Q: What does DFT (r2SCAN) give for Y5Ge2Bi [I4/mcm] (remark: metallic, and in good metals electrons carry most of the heat)?
A: The Pugh ratio (K/G) is 1.68, the vl is 4.29 km/s, the transverse elastic wave velocity vt is 2.47 km/s, the Debye velocity is 2.74 km/s, the θ_Debye is 273 K and the minimal lattice thermal conductivity (k_min) is 0.57 W/(m·K).

Q: What does DFT (r2SCAN) give for PuAs [Pm-3m]?
A: The ε2^inter(0.5 eV) is 29, the ε2^inter(0.75 eV) is 18, the ε2^inter(1 eV) is 20, the ε2^inter(1.25 eV) is 23, the ε2^inter(1.5 eV) is 21 and the ε2^inter(2 eV) is 18.